formula & symmetry & case & method & remark & result \\
\hline
isolated neutral C–S atom pair & - & lowest-lying state found, central collision (b = 0), energy in the centre-of-mass frame & scalar-relativistic LDA & not checked against measurements & distance of closest approach r$_{0}$ at E = 1000 eV 0.3014 Å \\
bare W(110) & - & C atom (bonded to H and 2 C, and to W of the surface; C-C 1.44 to 1.46 Å, C-surface W 2.51 Å) of intact adsorbed pyridine, coverage 0.88 per nm² & r2SCAN ΔSCF on r2SCAN+rVV10 geometries & its lab check passed, but had no case like this & binding energy of the C 1s photoemission line (zero at the Fermi level, calibrated using one measured line) 284.55 eV \\
removal of one oxygen atom from an isolated PO$_{2}$Br molecule to leave POBr & - & - & PBE0-D3(BJ)//ωB97X-D3(BJ) & not checked against measurements & bond dissociation energy (BDE) at 0 K 4.85 eV \\
wurtzite BeO & P63mc & Li on Be's site, charge -1, no free-carrier scattering, 1e20 defects/cm³, averaged over directions & PBEsol (partly with r2SCAN force constants) + T-matrix and Boltzmann transport & the same calculation in r2SCAN missed its lab check on dopants that give free carriers & phonon thermal conductivity at 300 K with the defect's mass mismatch but unchanged force constants 368 W m⁻¹ K⁻¹ \\
amorphous Al$_{2}$O$_{3}$ with 7.2 OH/nm² & - & aniline adsorbed, simulation cell cross-section 1.11 nm² & optB88-vdW//r2SCAN+rVV10 & not checked against measurements; one patch of a glass that a learned potential made; the slab has a lower form & molecular adsorption energy (negative if bound) -1.52 eV \\
hydroxylated monoclinic HfO2(-111), with 2.3 terminal OH and 2.3 bridging OH per nm² & - & F atom (bonded to C; one of 6 alike) of intact adsorbed octafluorocyclobutane, coverage 0.76 per nm² & r2SCAN+rVV10 & - & d_F-C 1.34 Å; height along the surface normal, measured from the adsorbate-free slab's topmost heavy atom 4.0 Å \\
TiB2 & P6/mmm & W migration by the interstitial mechanism & HSE06 on r2SCAN geometries & not checked against measurements; a hybrid on so coarse a k-mesh is unreliable in a metal & migration barrier within the (001) plane 1.77 eV \\
reaction Si$_{2}$Cl$_{6}$(g) + e⁻ → SiCl$_{3}$⁺(g) + SiCl$_{3}$⁻(g) + e⁻ & - & - & CCSD(T)//ωB97X-D3(BJ) & not checked against measurements & thermodynamic threshold energy at 0 K 8.28 eV \\
Al & Fm-3m, No. 225 & (111) cleavage with Zn replacing Al atoms at the fracture plane, Γ_Zn = 3.63 nm⁻² (1 per 4 primitive 2D cells), cell charge q = 0, cut between atomic planes spaced by 2.30 Å, post-cleavage state with Zn on the geometry-optimized surface & r2SCAN & - & net Bader charge of zinc -0.44 e; minimum Zn-Al distance 2.821 Å; Zn height above the topmost host atom -0.01 Å \\
first intermediate in the aqueous cleavage of the Si-C bond of Si(OSiH3)2(OH)-CH3 (a cluster model of a low-k organosilicate) by acid hydrolysis with H3O⁺ & - & 3 further explicit waters, etchant at 1 mol/L, dissociative path; at this point: with the bond broken and nothing in its place & B3LYP-D4/C-PCM & - & distance between the central Si and the leaving C 2.941 Å \\
gas-phase reaction Al(CH3CH(CH3)O)(CH3)2 + Si(NH2)(OSiH3)3 → Al(NHSi(OSiH3)3)(CH3CH(CH3)O)(CH3) + CH4 & - & second reactant: a molecular model of an amino group on oxide; surface modeled: silicon oxynitride & ωB97X-D3(BJ) & - & length of the new hydrogen–carbon bond in the second reaction product 1.10 Å; Mayer bond order of the new H-C bond in the second product 1.00 \\
isolated neutral K–Mo atom pair & - & lowest electronic state found, classical scattering, repulsive part of the potential, vs. center-of-mass energy & scalar-relativistic ωB97M-V & not checked against measurements & momentum-transfer cross section at 100 eV 4.09 Å²; momentum-transfer cross section at 300 eV 2.46 Å²; momentum-transfer cross section at 1000 eV 1.28 Å²; momentum-transfer cross section at 3000 eV 0.622 Å² \\